| formula | symmetry | case | method | largest persistent d-electron local moment in the paramagnet [Bohr magnetons] | maximum short-time (τ = 0) d-shell moment [Bohr magnetons] |
|---|---|---|---|---|---|
| MoReSn2S8 | P1 | - | PBEsol+DMFT | 0.200 | 1.772 |
| cubic SnTe | - | vanadium at the tin position, substituted fraction x = 1/16 | PBEsol+DMFT | 3.206 | 3.363 |